Computed values

* RuNi [Pm-3m], P = 1.5 GPa: DFT-PBE mean density of states in a window of roughly ±0.2 eV centred on E_F 1.178 states/eV per atom, mean carrier speed at the Fermi energy 4.160 10⁵ m/s
* body-centered cubic elemental potassium: r²SCAN+D3(BJ)+SOC mean density of states in a window of roughly ±0.2 eV centred on E_F 0.686 states/eV per atom, mean carrier speed at the Fermi energy 9.143 10⁵ m/s, shear modulus (VRH average) 1.37 GPa, Young's modulus E in the Hill approximation 3.66 GPa, c11 4.26 GPa, c12 3.33 GPa [measured: shear modulus 1.3 GPa (bcc), Young's modulus 3.53 GPa (bcc, 90 K), C11 3.7 GPa (bcc, single crystal, 298 K), C12 3.1 GPa (cubic, single crystal, 298 K, adiabatic)]